Within G0W0@ωB97X-D3(BJ)//ωB97X-D3(BJ), gaseous BH2(NEtMe) (name: (ethylmethylamino)borane) is found to have a binding energy of occupied level 1 (counted from the highest, with levels of like energy grouped) of 9.8 eV, a binding energy of occupied level 2 (counted from the highest, with levels of like energy grouped) of 11.7 eV, a binding energy of occupied level 3 (counted from the highest, with levels of like energy grouped) of 12.6 eV, a binding energy of occupied level 4 (counted from the highest, with levels of like energy grouped) of 13.0 eV, a binding energy of occupied level 5 (counted from the highest, with levels of like energy grouped) of 13.5 eV and a binding energy of occupied level 6 (counted from the highest, with levels of like energy grouped) of 14.3 eV.

the decomposition of surface-bound RuF5 to surface-bound RuF4 and F on Al-terminated RuAl(100) bearing an F precoverage of 11.2 per nm² (1.07 nm² cell) was studied in harmonic transition-state theory on RPBE//rev-vdW-DF2 (remark: the surface itself rearranges; the layer rearranges into a higher form than its reference, and a lower one may exist; any barrier to entering the layer is left out), where its log10 of the reaction probability per collision from the gas (300 °C, if the layer doesn't block it) equals 0.0.

an unsupported (101) nanosheet comprising 5 cationic layers of t-Hf0.5Zr0.5O2 (P42/nmc) (indexed on a 3.6 × 3.6 × 5.2 Å cell, Hf and Zr in alternate planes, with 4 × (O added as a peroxide) on each face per 45 Å² cell) was studied in LDA on r²SCAN+rVV10 geometries (remark: not checked against measurements; the bare film is only metastable; it may have no barrier to the lower form; only metastable), where its energy change from the bare film (per O added as a peroxide, taking up O2, negative if favorable) equals 0.090 eV.

CH3C(C)NCCHN* → CH3C(C)NC* + HCN* on I-precovered (2.2 nm⁻²) Al/Co-terminated CoAl(110) (0.91 nm² cell) was studied in optB88-vdW//rev-vdW-DF2 (remark: not checked against measurements), where its reaction energy (each species adsorbed separately) equals -0.44 eV.

Within r²SCAN, Fe on Ti's site in anatase TiO2 (I41/amd) (net spin 4 μB at charge +2 and 3 μB at charge +1) (remark: the same atoms are lower as another defect; the spin is unsure; the host also self-traps holes; such energies were too low in their lab check) is found to have a vertical photoionization energy (hole release from charge +2) of 1.00 eV.

An O atom (bonded to 3 Ga; 3.93 Å from the defect) at an O vacancy (charge +2; the missing O was bonded to 2 Ga and 1 Zn; nearest metals Zn at 1.9 Å, Ga at 1.9 Å, Ga at 3.0 Å, Zn at 3.3 Å and Ga at 3.5 Å) in amorphous gallium zinc oxide with an atomic Ga:Zn ratio of 2:1 was studied in LAK on r²SCAN geometries (remark: such values missed their lab check; a learned potential made the glass), where its quadrupole coupling C_Q of ¹⁷O equals 4.65 MHz.

the aqueous reaction H15FSi10 (SMILES F[Si]12[SiH2][SiH]3[SiH2][SiH]([SiH2][SiH]([SiH2]3)[SiH2]1)[SiH2]2) + NH2OH → H18FNOSi10 (SMILES NO[Si]1(F)[SiH2][SiH]2[SiH2][SiH]([SiH3])[SiH2][SiH]([SiH2]2)[SiH2]1) (undissociated molecules at 1 mol/L in pure water, no explicit solvent) was studied in ωB97M-V/C-PCM//B3LYP-D4 (remark: checked against only a few measurements), where its Gibbs energy of reaction at 25 °C equals -53.5 kJ/mol.

The band of the O-H stretch of OH bonded to three Rh (one mode per cell) at the reacting site after the step H2O → OH* + H* (H2O dissociates at a bond to H) on bare Rh(111) surface (1.0 nm² cell) was studied in rev-vdW-DF2 (remark: such values missed their lab check in r2SCAN+rVV10; the product may have lower forms), where its harmonic wavenumber equals 3602 cm-1.